Relaxed structures from a DFT study of interstitial V at the perfect 60° dislocation in Si (Fd-3m)

They can include metastable forms and reference structures, such as a clean host or a free molecule. Learned potentials proposed many of the starting structures, and made any amorphous part.

The defect in the dipole's cell (Si576V, net moment 3 μB), relaxed in r2SCAN:
577
Lattice="18.2425 -18.9558 -1.0481 21.6862 18.9558 0.6063 0 0 15.3992" pbc="T T T"
Si 23.824 -0.403 -0.173
Si 25.967 0.435 -0.175
Si 17.626 -2.762 -0.059
Si 19.831 -16.197 0.005
Si 22.112 -15.395 0.02
Si 15.476 -3.598 0.008
Si 22.108 -3.559 -0.03
Si 24.318 -2.74 -0.008
Si 15.488 -15.437 0.059
Si 15.649 -13.087 0.135
Si 22.28 -13.029 0.071
Si 24.551 -12.266 0.112
Si 17.853 -12.249 0.087
Si 17.895 -9.89 0.106
Si 24.597 -9.873 0.11
Si 20.106 -9.083 0.082
Si 13.5 -6.833 0.145
Si 20.051 -6.72 0.052
Si 26.844 -6.65 0.126
Si 15.642 -5.95 0.087
Si 22.263 -5.923 0.051
Si 11.293 -3.179 0.143
Si 13.545 -9.151 0.173
Si 26.852 -9.075 0.169
Si 29.096 -5.766 0.193
Si 29.1 -3.314 0.151
Si 11.344 -9.881 0.344
Si 10.886 -0.93 0.33
Si 31.537 -2.642 0.354
Si 9.124 -6.139 0.481
Si 38.796 -0.428 0.508
Si 32.244 -0.337 0.462
Si 34.516 0.39 0.52
Si 6.907 -6.775 0.603
Si 9.136 -3.853 0.587
Si 34.952 2.727 0.72
Si 4.976 -2.739 0.753
Si 30.807 3.83 0.895
Si 33.03 6.769 0.881
Si 5.425 -0.404 0.967
Si 7.701 0.314 1.036
Si 1.139 0.421 0.969
Si 30.819 6.113 1.028
Si 8.399 2.622 1.133
Si 28.594 9.874 1.145
Si 29.062 0.891 1.222
Si 28.657 3.151 1.327
Si 10.839 3.289 1.342
Si 10.84 5.742 1.296
Si 13.084 9.056 1.316
Si 26.394 9.148 1.295
Si 24.29 13.073 1.34
Si 17.673 5.908 1.432
Si 24.275 5.925 1.391
Si 13.091 6.631 1.36
Si 19.883 6.707 1.428
Si 26.408 6.827 1.368
Si 19.83 9.07 1.397
Si 15.338 9.857 1.373
Si 22.04 9.88 1.37
Si 15.384 12.25 1.371
Si 22.085 12.239 1.39
Si 17.655 13.016 1.41
Si 24.442 15.426 1.412
Si 15.621 2.722 1.496
Si 22.313 2.744 1.538
Si 17.829 3.543 1.515
Si 24.466 3.576 1.468
Si 17.824 15.382 1.46
Si 20.103 16.188 1.471
Si 13.973 -0.459 1.675
Si 20.538 -0.414 1.731
Si 16.113 0.386 1.665
Si 22.715 0.403 1.741
Si 27.179 -0.304 1.779
Si 18.765 -15.396 1.941
Si 18.756 -3.568 1.882
Si 25.546 -3.5 1.95
Si 14.374 -2.809 1.927
Si 20.941 -2.761 1.873
Si 16.531 -16.242 1.963
Si 18.939 -13.038 2.001
Si 21.175 -12.233 1.996
Si 21.224 -9.867 2.006
Si 16.8 -9.097 2.036
Si 23.461 -9.078 2.024
Si 16.739 -6.744 2.012
Si 23.422 -6.699 1.988
Si 18.924 -5.927 1.969
Si 25.656 -5.884 2.027
Si 12.36 -3.906 2.047
Si 27.789 -2.616 2.011
Si 14.586 -12.264 2.065
Si 14.617 -9.927 2.095
Si 27.975 -9.923 2.113
Si 30.229 -6.627 2.141
Si 12.435 -6.188 2.122
Si 32.515 -5.888 2.245
Si 10.239 -9.16 2.306
Si 32.64 -3.504 2.285
Si 34.982 -2.768 2.346
Si 31.195 0.699 2.295
Si 10.228 -6.859 2.365
Si 35.514 -0.441 2.439
Si 8.115 -2.947 2.547
Si 37.775 0.378 2.454
Si 5.856 -5.955 2.551
Si 5.926 -3.627 2.647
Si 33.971 3.608 2.668
Si 10.84 -0.897 2.776
Si 31.768 2.93 2.763
Si 34.067 5.939 2.774
Si 2.183 -0.391 2.893
Si 4.469 0.413 2.935
Si 8.561 -0.665 2.957
Si 4.956 2.747 2.993
Si 29.719 6.833 2.992
Si 29.7 9.135 3.038
Si 7.299 3.469 3.059
Si 7.423 5.859 3.093
Si 27.557 6.044 3.243
Si 9.709 6.598 3.198
Si 11.961 9.898 3.224
Si 25.299 9.943 3.217
Si 12.147 2.622 3.323
Si 14.282 5.873 3.306
Si 16.516 6.687 3.343
Si 23.181 6.73 3.318
Si 16.476 9.067 3.307
Si 23.128 9.085 3.288
Si 18.713 9.857 3.321
Si 18.763 12.224 3.331
Si 25.335 12.271 3.251
Si 21 13.031 3.325
Si 25.56 2.791 3.415
Si 14.395 3.49 3.385
Si 21.177 3.556 3.444
Si 27.646 3.719 3.353
Si 20.999 5.913 3.36
Si 21.176 15.391 3.385
Si 23.415 16.231 3.363
Si 12.687 0.303 3.503
Si 18.993 2.745 3.461
Si 17.221 -0.425 3.633
Si 19.384 0.399 3.627
Si 23.921 -0.394 3.691
Si 26.086 0.483 3.7
Si 22.11 -3.554 3.819
Si 17.634 -2.767 3.798
Si 24.326 -2.741 3.844
Si 19.83 -16.195 3.856
Si 15.483 -15.436 3.898
Si 22.108 -15.388 3.869
Si 22.28 -13.024 3.919
Si 17.849 -12.251 3.934
Si 20.106 -9.082 3.93
Si 20.052 -6.718 3.898
Si 15.642 -5.956 3.942
Si 22.265 -5.921 3.9
Si 15.487 -3.602 3.853
Si 11.216 -2.998 3.857
Si 15.64 -13.082 3.971
Si 24.55 -12.262 3.958
Si 17.894 -9.891 3.954
Si 24.596 -9.871 3.958
Si 26.851 -9.075 4.018
Si 13.513 -6.872 4.049
Si 26.841 -6.651 3.974
Si 29.091 -5.766 4.036
Si 29.085 -3.317 3.99
Si 13.548 -9.183 4.052
Si 11.342 -9.905 4.196
Si 31.508 -2.65 4.193
Si 32.086 -0.319 4.225
Si 9.133 -6.092 4.317
Si 34.423 0.399 4.329
Si 6.917 -6.749 4.444
Si 9.128 -3.793 4.411
Si 38.81 -0.436 4.365
Si 5.002 -2.742 4.621
Si 34.944 2.725 4.557
Si 33.024 6.742 4.735
Si 1.13 0.424 4.815
Si 30.81 3.783 4.764
Si 5.527 -0.417 4.858
Si 30.811 6.081 4.874
Si 7.871 0.293 4.974
Si 8.431 2.628 4.993
Si 28.597 9.898 4.983
Si 26.413 6.869 5.114
Si 26.39 9.18 5.116
Si 10.854 3.296 5.2
Si 10.847 5.746 5.151
Si 24.29 5.943 5.235
Si 13.096 6.632 5.212
Si 13.086 9.056 5.168
Si 19.828 9.071 5.248
Si 15.34 9.854 5.225
Si 22.037 9.884 5.219
Si 15.388 12.245 5.225
Si 22.085 12.245 5.241
Si 24.291 13.082 5.196
Si 15.612 2.722 5.344
Si 28.725 2.979 5.306
Si 24.447 3.589 5.325
Si 17.667 5.905 5.283
Si 19.878 6.706 5.28
Si 17.657 13.01 5.261
Si 17.828 15.373 5.311
Si 24.456 15.433 5.273
Si 20.104 16.184 5.321
Si 22.301 2.752 5.383
Si 17.828 3.538 5.366
Si 13.841 -0.503 5.499
Si 16.009 0.375 5.501
Si 20.549 -0.415 5.563
Si 22.712 0.409 5.558
Si 18.761 -3.571 5.736
Si 20.944 -2.761 5.723
Si 27.249 -0.322 5.691
Si 16.522 -16.239 5.809
Si 18.761 -15.399 5.792
Si 18.938 -13.04 5.848
Si 21.175 -12.236 5.846
Si 23.419 -6.702 5.839
Si 18.931 -5.929 5.82
Si 12.289 -3.737 5.81
Si 25.543 -3.508 5.802
Si 14.377 -2.812 5.765
Si 14.602 -12.279 5.922
Si 21.222 -9.869 5.856
Si 16.806 -9.095 5.886
Si 23.46 -9.081 5.874
Si 16.748 -6.741 5.863
Si 12.387 -6.062 5.937
Si 25.654 -5.89 5.879
Si 27.791 -2.642 5.867
Si 14.635 -9.952 5.953
Si 27.975 -9.918 5.963
Si 30.228 -6.618 5.988
Si 10.242 -9.141 6.142
Si 32.514 -5.878 6.091
Si 32.639 -3.489 6.126
Si 10.22 -6.838 6.203
Si 34.981 -2.763 6.188
Si 35.476 -0.431 6.249
Si 31.379 0.644 6.23
Si 37.757 0.382 6.286
Si 5.875 -5.954 6.407
Si 8.177 -2.946 6.42
Si 29.1 0.881 6.4
Si 5.972 -3.622 6.513
Si 34.019 3.616 6.528
Si 31.834 2.926 6.615
Si 34.08 5.943 6.627
Si 2.164 -0.39 6.727
Si 4.43 0.425 6.746
Si 4.955 2.753 6.834
Si 29.715 6.856 6.825
Si 8.762 -0.722 6.915
Si 7.299 3.484 6.9
Si 7.421 5.869 6.939
Si 29.703 9.155 6.874
Si 27.51 6.174 7.022
Si 9.709 6.606 7.047
Si 27.57 3.892 7.105
Si 23.131 9.095 7.136
Si 11.962 9.903 7.073
Si 25.305 9.947 7.056
Si 25.346 12.276 7.101
Si 12.15 2.591 7.181
Si 14.391 3.48 7.239
Si 14.28 5.865 7.16
Si 21.004 5.915 7.208
Si 16.513 6.683 7.196
Si 23.182 6.742 7.156
Si 16.475 9.062 7.159
Si 18.711 9.854 7.173
Si 18.761 12.221 7.184
Si 20.997 13.028 7.176
Si 21.168 15.387 7.235
Si 23.402 16.23 7.211
Si 18.998 2.746 7.313
Si 25.56 2.794 7.25
Si 21.182 3.556 7.299
Si 17.221 -0.42 7.45
Si 12.75 0.277 7.427
Si 23.825 -0.401 7.524
Si 19.399 0.399 7.459
Si 25.964 0.445 7.518
Si 17.627 -2.761 7.641
Si 19.832 -16.198 7.706
Si 22.113 -15.395 7.72
Si 15.476 -3.597 7.707
Si 22.108 -3.558 7.67
Si 24.317 -2.738 7.691
Si 15.498 -15.438 7.763
Si 15.657 -13.087 7.825
Si 22.281 -13.029 7.77
Si 24.552 -12.266 7.811
Si 17.858 -12.249 7.783
Si 17.897 -9.89 7.804
Si 24.598 -9.872 7.809
Si 20.107 -9.082 7.781
Si 13.499 -6.833 7.843
Si 20.052 -6.719 7.751
Si 26.845 -6.649 7.825
Si 15.642 -5.95 7.786
Si 22.263 -5.922 7.751
Si 29.099 -3.307 7.846
Si 11.293 -3.178 7.842
Si 13.545 -9.151 7.871
Si 26.852 -9.074 7.869
Si 29.096 -5.761 7.89
Si 11.345 -9.881 8.036
Si 10.887 -0.93 8.03
Si 31.537 -2.64 8.052
Si 9.125 -6.136 8.178
Si 38.798 -0.429 8.211
Si 32.238 -0.333 8.151
Si 34.513 0.388 8.215
Si 6.911 -6.78 8.305
Si 9.137 -3.851 8.287
Si 34.964 2.722 8.421
Si 4.976 -2.739 8.453
Si 30.811 3.833 8.563
Si 33.027 6.77 8.575
Si 5.425 -0.405 8.667
Si 7.701 0.314 8.736
Si 1.141 0.418 8.672
Si 30.814 6.112 8.709
Si 8.399 2.622 8.832
Si 28.6 9.867 8.84
Si 29.053 0.913 8.85
Si 26.372 6.898 8.926
Si 28.655 3.168 8.995
Si 10.839 3.289 9.041
Si 10.841 5.742 8.997
Si 13.085 9.056 9.016
Si 26.38 9.201 8.979
Si 24.289 13.074 9.045
Si 17.674 5.908 9.133
Si 24.269 5.942 9.082
Si 13.092 6.631 9.06
Si 19.885 6.708 9.13
Si 19.831 9.071 9.098
Si 15.339 9.856 9.074
Si 22.039 9.884 9.07
Si 15.385 12.249 9.072
Si 22.084 12.242 9.091
Si 17.656 13.015 9.111
Si 24.442 15.426 9.116
Si 15.621 2.721 9.196
Si 22.316 2.752 9.241
Si 17.83 3.543 9.215
Si 24.466 3.594 9.17
Si 17.824 15.381 9.161
Si 20.104 16.187 9.173
Si 13.973 -0.46 9.376
Si 20.546 -0.41 9.433
Si 16.112 0.385 9.365
Si 22.725 0.41 9.443
Si 27.192 -0.289 9.466
Si 18.768 -15.396 9.643
Si 18.759 -3.565 9.582
Si 25.549 -3.495 9.648
Si 14.373 -2.811 9.627
Si 20.944 -2.757 9.573
Si 16.536 -16.243 9.667
Si 18.941 -13.037 9.7
Si 21.176 -12.232 9.696
Si 21.225 -9.866 9.706
Si 16.803 -9.095 9.735
Si 23.462 -9.076 9.724
Si 16.741 -6.742 9.711
Si 23.424 -6.696 9.688
Si 18.926 -5.925 9.668
Si 25.658 -5.881 9.726
Si 12.358 -3.909 9.746
Si 27.79 -2.606 9.707
Si 14.606 -12.262 9.757
Si 14.62 -9.925 9.79
Si 27.975 -9.922 9.812
Si 30.227 -6.624 9.839
Si 12.431 -6.193 9.821
Si 32.514 -5.886 9.945
Si 10.234 -9.168 9.996
Si 32.637 -3.501 9.984
Si 34.98 -2.768 10.046
Si 31.171 0.706 9.97
Si 10.222 -6.864 10.063
Si 35.507 -0.44 10.137
Si 5.856 -5.956 10.249
Si 8.115 -2.947 10.247
Si 37.771 0.378 10.155
Si 5.926 -3.628 10.347
Si 31.762 2.936 10.431
Si 33.972 3.604 10.364
Si 34.093 5.932 10.444
Si 10.84 -0.898 10.476
Si 2.184 -0.393 10.597
Si 4.469 0.413 10.636
Si 8.561 -0.665 10.657
Si 4.956 2.748 10.693
Si 29.704 6.807 10.689
Si 29.693 9.119 10.745
Si 7.3 3.469 10.759
Si 7.422 5.859 10.793
Si 27.449 6.092 10.788
Si 9.709 6.599 10.898
Si 11.961 9.899 10.922
Si 25.299 9.942 10.924
Si 12.147 2.622 11.022
Si 27.631 3.74 10.992
Si 14.283 5.873 11.006
Si 16.517 6.687 11.044
Si 23.184 6.738 11.016
Si 16.477 9.066 11.008
Si 23.127 9.09 10.99
Si 18.713 9.856 11.022
Si 18.764 12.224 11.033
Si 25.335 12.27 10.958
Si 21.001 13.03 11.027
Si 25.56 2.794 11.114
Si 14.394 3.49 11.085
Si 21.176 3.557 11.144
Si 21.004 5.915 11.062
Si 21.176 15.39 11.087
Si 23.416 16.227 11.069
Si 12.686 0.303 11.203
Si 18.993 2.746 11.161
Si 17.223 -0.424 11.333
Si 19.387 0.4 11.327
Si 23.944 -0.384 11.392
Si 26.12 0.491 11.407
Si 22.115 -3.549 11.519
Si 17.635 -2.767 11.497
Si 24.332 -2.735 11.544
Si 19.832 -16.194 11.557
Si 15.479 -15.436 11.598
Si 22.109 -15.387 11.569
Si 22.28 -13.023 11.619
Si 17.852 -12.249 11.633
Si 20.107 -9.08 11.629
Si 20.054 -6.716 11.598
Si 15.643 -5.955 11.641
Si 22.268 -5.917 11.599
Si 15.488 -3.601 11.552
Si 11.215 -3 11.556
Si 15.644 -13.083 11.67
Si 24.55 -12.261 11.658
Si 17.895 -9.889 11.653
Si 24.597 -9.87 11.657
Si 26.851 -9.074 11.717
Si 13.513 -6.869 11.748
Si 26.841 -6.65 11.673
Si 29.09 -5.764 11.735
Si 29.083 -3.314 11.688
Si 13.555 -9.179 11.75
Si 11.342 -9.885 11.893
Si 31.503 -2.646 11.891
Si 32.061 -0.309 11.913
Si 9.133 -6.094 12.017
Si 34.408 0.401 12.026
Si 6.917 -6.745 12.143
Si 9.128 -3.795 12.111
Si 38.807 -0.435 12.065
Si 5.001 -2.741 12.32
Si 34.937 2.725 12.256
Si 30.806 3.758 12.444
Si 33.114 6.763 12.416
Si 1.128 0.425 12.515
Si 5.527 -0.416 12.558
Si 30.923 6.108 12.577
Si 7.871 0.293 12.674
Si 8.432 2.628 12.693
Si 28.602 9.901 12.682
V 28.628 5.279 12.774
Si 26.406 6.851 12.811
Si 26.405 9.168 12.819
Si 28.706 2.806 12.943
Si 10.854 3.296 12.9
Si 10.846 5.746 12.851
Si 24.284 5.929 12.936
Si 13.095 6.633 12.911
Si 13.085 9.057 12.867
Si 19.829 9.07 12.949
Si 15.339 9.855 12.925
Si 22.038 9.882 12.923
Si 15.386 12.246 12.924
Si 22.086 12.242 12.943
Si 24.295 13.073 12.906
Si 15.61 2.722 13.043
Si 24.445 3.582 13.02
Si 17.669 5.904 12.983
Si 19.881 6.706 12.982
Si 17.656 13.01 12.961
Si 17.826 15.374 13.011
Si 24.458 15.427 12.978
Si 20.103 16.184 13.021
Si 22.298 2.748 13.082
Si 17.826 3.537 13.065
Si 13.841 -0.504 13.198
Si 16.009 0.374 13.199
Si 20.554 -0.415 13.261
Si 22.72 0.407 13.256
Si 18.762 -3.571 13.435
Si 20.945 -2.761 13.422
Si 27.257 -0.332 13.404
Si 16.519 -16.238 13.508
Si 18.759 -15.398 13.491
Si 21.173 -12.235 13.547
Si 23.42 -6.702 13.539
Si 18.932 -5.929 13.519
Si 12.288 -3.738 13.51
Si 25.545 -3.508 13.502
Si 14.376 -2.813 13.464
Si 18.936 -13.039 13.55
Si 14.611 -12.279 13.622
Si 21.222 -9.868 13.556
Si 16.806 -9.095 13.586
Si 23.46 -9.081 13.574
Si 16.748 -6.741 13.562
Si 12.387 -6.064 13.638
Si 25.655 -5.89 13.579
Si 27.795 -2.649 13.573
Si 14.634 -9.952 13.654
Si 27.975 -9.918 13.662
Si 30.227 -6.617 13.688
Si 10.244 -9.144 13.848
Si 32.512 -5.875 13.79
Si 32.637 -3.485 13.824
Si 10.219 -6.839 13.904
Si 34.979 -2.761 13.888
Si 35.467 -0.428 13.947
Si 31.389 0.642 13.939
Si 37.751 0.383 13.983
Si 5.873 -5.952 14.107
Si 8.177 -2.948 14.12
Si 5.971 -3.62 14.211
Si 29.113 0.824 14.202
Si 33.997 3.614 14.22
Si 31.802 2.93 14.333
Si 34.09 5.938 14.342
Si 2.164 -0.389 14.426
Si 4.429 0.426 14.445
Si 4.956 2.753 14.534
Si 29.741 6.87 14.548
Si 8.762 -0.723 14.615
Si 7.3 3.485 14.6
Si 7.421 5.87 14.638
Si 29.697 9.167 14.577
Si 9.709 6.606 14.746
Si 27.588 3.839 14.809
Si 27.476 6.172 14.805
Si 23.134 9.086 14.838
Si 11.961 9.904 14.771
Si 25.319 9.912 14.772
Si 25.354 12.252 14.806
Si 12.149 2.591 14.881
Si 25.555 2.782 14.936
Si 14.39 3.48 14.938
Si 14.279 5.865 14.858
Si 21.009 5.912 14.91
Si 16.513 6.682 14.895
Si 23.191 6.733 14.864
Si 16.474 9.061 14.858
Si 18.71 9.854 14.873
Si 18.76 12.22 14.883
Si 20.996 13.027 14.877
Si 21.168 15.386 14.934
Si 23.401 16.232 14.91
Si 18.996 2.744 15.011
Si 21.18 3.552 14.998
Si 17.22 -0.421 15.147
Si 12.749 0.277 15.126
Si 19.398 0.398 15.156
